First-principles data

InAu9Ag2 (C2/m) by DFT-r2SCAN => G-modulus 20 GPa, modulus of elasticity 56 GPa
V3Si2O8 (Pc) by r2SCAN+U => phonon mean free path at 50% cumulative lattice thermal conductivity at 300 K (BTE, r2SCAN+U) 87.2 nm, four-phonon contribution to the total scattering rate of heat-carrying phonons at 300 K (BTE, r2SCAN+U) 2.0 %
BeTe (F-43m) by r2SCAN+rVV10 => lowest zone-center optical phonon frequency 463 cm^-1, highest zone-centre phonon wavenumber with the longitudinal-optical (LO) correction 502 cm^-1
Cd4HgTe5 (R3m) by DFT-HSE06 => highest Γ-point phonon frequency without LO–TO splitting (HSE06) 158 cm^-1, IR intensity of the strongest mode (HSE06) 497 km/mol per formula unit, summed intensity of all IR-active modes per unit volume with the HSE06 hybrid functional 3.78 km/mol per Å³, HSE06 IR intensity ratio I_max/ΣI 37 %, strongest IR-active phonon frequency from the HSE06 hybrid functional 136 cm^-1
BaCaBi (I4/mmm) by r2SCAN+rVV10 => B0 30 GPa
Mg2BaCl6 (P-31m) by an optimally tuned hybrid (PBE-based, with a spin-orbit correction) => calculated energy difference ΔEg between the smallest direct and fundamental band gaps using the optimally tuned (OT) hybrid 0.00 eV
IrAg6F12 (R-3) by DFT-r2SCAN => E_f -1.4 eV atom⁻¹
InZr4C3 (P63/mmc) by DFT-r2SCAN => G-modulus 115 GPa, modulus of elasticity 278 GPa
GaTi2N (P63/mmc) by r2SCAN+rVV10, from the optical spectrum => plasma frequency of the conduction electrons 3.80 eV
IrLa6O12 (R-3) by Meep, on r2SCAN with the gap of HSE06 => extinction ratio of the wire-grid polariser at a wavelength of 248 nm 2.5 dB, WGP transmittance at 248 nm 91 %
GaInZnO4 (P21/m) by DFT-HSE06 => E_f -1.7 eV atom⁻¹
Sc2GeTe4 (C2/m) by DFT-HSE06 => calculated min. direct gap 1.58 eV, calculated Eg (with SOC) 1.23 eV
PbGeTe2 (Pm), temperature: 300 by Boltzmann equation in the hybrid HSE06 => average κL at 300 K (HSE06, BTE) 1.41 W/mK, κL along the lowest-κ direction at 300 K (HSE06, BTE) 1.00 W/mK, HSE06 Boltzmann-transport lattice thermal conductivity anisotropy (highest/lowest direction) at 300 K 1.91, average phonon broadening relative to mode frequency at 300 K from the BTE with the HSE06 hybrid functional 3.55 %, relative weight of the Wigner coherence term in κ_lat at 300 K (BTE with the HSE06 hybrid functional) 5.53 %
half-Heusler SnPtMn (F-43m) by DFT-r2SCAN => E_f -0.6 eV atom⁻¹
MnTi2F9 (Cc) by r2SCAN+U (remark: the magnetic order is undecided) => net magnetic moment μ 0.5 μB/atom
MoWSi4 (P4/mmm) by DFT-r2SCAN => cell volume per atom 13 Å^3/atom